First-principles data

r2SCAN predicts that an H on metal at an O vacancy holding one H (charge +1) in InGaZnO4 with an amorphous structure (remark: such values missed their lab check, which had only other elements; a learned potential made the glass; some sites aren't minima in HSE06; some sites include a lasting rearrangement of the glass) has a site-averaged ²H NMR quadrupolar coupling magnitude C_Q (48 sites) of 0.056 MHz, a magnitude of the ²H NQCC C_Q, lowest of 48 sites of 0.026 MHz, an upper end of the range of ²H C_Q magnitudes at 48 sites of 0.076 MHz, a 1σ variation over 48 sites in the unsigned ²H NMR quadrupolar coupling C_Q of 0.014 MHz, a size of the quadrupole coupling C_Q of ²H (mean over the 4 sites where it's bonded to 1 Ga) of 0.072 MHz and a size of the quadrupole coupling C_Q of ²H (mean over the 8 sites where it's bonded to 1 Ga and 1 Zn) of 0.063 MHz.
r2SCAN+rVV10 gives AlMe2Cl on clean Ni(100) (coverage 1.04 per nm², intact) (remark: this method missed its lab check; counts from the monomer, though the vapour can be largely dimers; at best metastable, as a reacted form is lower in r2SCAN+rVV10) a binding energy to the surface (negative if bound) of -2.15 eV.
rev-vdW-DF2 gives loss of a C atom from CCCCC* to the Si-terminated Mo3Si(110) surface, leaving CCCC* + C* (remark: the barrier may be far too high, as the path may not begin at the reactant's lowest pose) a d(C–C) at the saddle point for the bond being cleaved of 2.10 Å, a transition-state imaginary-mode wavenumber with immobile slab atoms, sign dropped of 297 1/cm, a q_ads(TS), net Bader charge of -4.54 e and a change in forward activation energy on including zero-point energy of -0.08 eV.
HSE06 gives an Al atom (bonded to 4 O at 1.80 to 2.14 Å and 1 C at 2.06 Å; 1.1 Å into the amorphous Al2O3 from the interface at the C face (000-1) of 4H-SiC) in a stack of Al2O3 on 4H-SiC(0001) (remark: one small model of the interface) an IAO partial charge on Al in the ground state of 1.18 e.
r2SCAN-D4//PBE0-D3(BJ) predicts that the gas-phase reaction CoCl2(NCMe) → CoCl2 + MeCN (NCMe: acetonitrile) (remark: this method missed its lab check) has a bond dissociation enthalpy, ΔH_298 of 84.9 kJ mol⁻¹.
HISS + one-dimensional multiphonon theory with HSE06 coupling predicts that a pair made of substitutional aluminum on the hafnium site and an interstitial hydrogen atom (Al_Hf–H_i) in monoclinic HfO2 (P2_1/c, No. 14) (net spin 1 μB at charge -1 and 0 μB at charge -2, in a metastable form at charge -1) (remark: one charge is never the lowest (negative U); it has rearranged away from the named sites; one vibration describes it poorly; depends on where the coupling is taken; such values missed their lab check badly, and real capture can be far faster) has an electron trapping cross-section at 300 K, direct multiphonon mechanism, trap charge -1 before capture of 1.9e-21 cm².
r2SCAN+rVV10 predicts that the reaction SiH2Cl2(g) → SiH2Cl* + Cl* (dissociative adsorption) at the two atoms of one dimer (bare Si and bare Si) on otherwise H-covered Si0.75Ge0.25(001)-2×1, strained to the lattice of Si (−1.0%) (2.36 nm² cell) (remark: one random arrangement of the alloy) has a R(Si-Si) in the transition-state geometry, new bond of 2.99 Å, a R(Cl-Si) in the transition-state geometry, new bond of 2.38 Å, a TS bond length of the Si–Cl bond that is cleaved of 2.18 Å and a lower bound on the imaginary frequency of the transition state of 63 1/cm.
optB88-vdW//rev-vdW-DF2 gives the reaction Zn(C2H5)* → Zn* + C2H5* on Ir(111) (remark: the same calculation in rev-vdW-DF2 missed its lab check; no saddle, as the path falls straight to the products) a peak energy of the proposed reaction pathway with respect to the adsorbed reactant of 0.21 eV.